{"formula": "FeNi5As", "sg": "P4/mmm, #123", "case": "under an applied pressure of 7.5 GPa", "xc": "GGA-PBEsol", "density of states within about 0.2 eV of the Fermi level [states/eV per atom]": 0.515, "spin polarisation near the Fermi level [%]": -21.09, "largest spin moment on one atom [μB]": 2.950, "magnetocrystalline anisotropy (positive for an easy axis) [meV/atom]": -0.012, "magnetocrystalline anisotropy per volume (positive for an easy axis) [MJ/m³]": -0.167, "orbital moment of the most magnetic element [μB]": 0.053}